{"formula": "exit-channel complex of the gas-phase silylation V(N(CH3)2)4 + SiH4 ⟶ V(N(CH3)2)3(SiH3) + HN(CH3)2", "case": "doublet", "xc": "ωB97X-D3(BJ)", "V-N distance (bond that the reaction breaks) [Å]": 2.37, "V-N Mayer bond order (bond that the reaction breaks)": 0.28, "H-Si distance (bond that the reaction breaks) [Å]": 3.11, "H-Si Mayer bond order (bond that the reaction breaks)": 0.00, "V-Si distance (bond that the reaction forms) [Å]": 2.48, "V-Si Mayer bond order (bond that the reaction forms)": 0.87}